DFT (r2SCAN) predicts that PdPtSi2 in P21/m has a lightness (L*) of 72, a CIELAB a* of 1, a b* of -3 and a CIELAB chroma C* of 4.
DFT (r2SCAN) gives Re3Tc in P63/mmc a lightness (L*) of 80, a CIELAB a* of -1, a b* of 0.00 and a CIELAB chroma C* of 1.
DFT (r2SCAN) predicts that Ca2MgPd4Ga3 in P-4m2 has a lightness (L*) of 87, a CIELAB a* of -1, a b* of 10 and a CIELAB chroma C* of 10.
DFT (r2SCAN) gives YTi2Pd8 in C2/m a lightness (L*) of 78, a CIELAB a* of 0.00, a b* of 1 and a CIELAB chroma C* of 1.
DFT (r2SCAN) gives tetragonal HgO a lightness (L*) of 60, a CIELAB a* of 0.00, a b* of 4 and a CIELAB chroma C* of 4.
DFT (r2SCAN) gives Ni3Sn2 in R-3m a lightness (L*) of 78, a CIELAB a* of 3, a b* of 13 and a CIELAB chroma C* of 14.
DFT (r2SCAN) predicts that ScHf4N5 in R-3m has a lightness (L*) of 97, a CIELAB a* of -3, a b* of 11 and a CIELAB chroma C* of 11.
DFT (r2SCAN) gives Mg4Rh2AgAu in R-3m a lightness (L*) of 79, a CIELAB a* of 9, a b* of 5 and a CIELAB chroma C* of 10.
DFT (r2SCAN) predicts that Rh5GaSn2 in Pbam has a lightness (L*) of 82, a CIELAB a* of 0.00, a b* of 6 and a CIELAB chroma C* of 6.
DFT (r2SCAN) predicts that RuRh2Ga4 in I4/mmm has a lightness (L*) of 79, a CIELAB a* of -1, a b* of 1 and a CIELAB chroma C* of 2.
r2SCAN+rVV10 predicts that La4NBrCl4 in C2/m has a lightness (L*) of 61, a CIELAB a* of 19, a b* of 32 and a CIELAB chroma C* of 37.
DFT (r2SCAN) predicts that Ca2Ni4Ge3P in P4mm has a lightness (L*) of 67, a CIELAB a* of 2, a b* of -7 and a CIELAB chroma C* of 7.